formula & system & method & remark & infrared intensity I$_{⊥}$ (per cell, field perpendicular to the surface plane) [km/mol] \\
\hline
amorphous SiO2 with 4.1 OH per nm² & band of the bend of OH bonded to Si (the highest in wavenumber of 3 such; one mode per cell) at the reacting site before the step O-H* + SiMe3(OMe) → O-SiMe2(OMe)* + CH4, 1.5 nm² cell & r2SCAN+rVV10 & not checked against measurements; one small patch, and a learned potential made the glass & 12 \\